{"compound": "β-GaN", "system": "(110) facet, 14.6 Å thick layer", "method": "r2SCAN meta-GGA", "conduction band minimum below the vacuum level [eV]": 3.97, "observed": "GaN (P63mc): electron affinity 4.11 eV"}
{"compound": "TiBiAl2O6", "space_group": "R3", "method": "MACE-MPA-0 (machine-learned potential)", "enthalpy of formation [eV atom⁻¹]": -2.54}
{"compound": "wurtzite CdTe", "space_group": "P63mc", "system": "(10-10) facet, 7.9 Å thick layer", "method": "PBE0@PBE", "ionisation energy [eV]": 6.14, "observed": "CdTe (F-43m): ionisation energy 5.8 eV"}
{"compound": "intermetallic ZrCuInBi", "space_group": "P4/nmm", "method": "WC", "average DOS within approximately ±0.2 eV of the Fermi level [states/eV per atom]": 0.432}